First-principles data

| compound | case | method | remark | ⁶⁷Zn quadrupole coupling constant (C_Q) [MHz] |
|---|---|---|---|---|
| non-crystalline Ga-Zn oxide of metal composition Ga:Zn = 1:5 | Zn atom (bonded to 4 O; 3.73 Å from the defect) at an O vacancy holding two H (charge 0; as two H on metals; the missing O was bonded to 4 Zn; nearest metals Zn at 1.6 Å, Zn at 2.1 Å, Zn at 2.1 Å, Zn at 2.7 Å and Zn at 3.5 Å) | LAK on r2SCAN geometries | such values missed their lab check; a learned potential made the glass; includes a lasting rearrangement of the glass; the sign means little, as η is near 1 | -24.1 |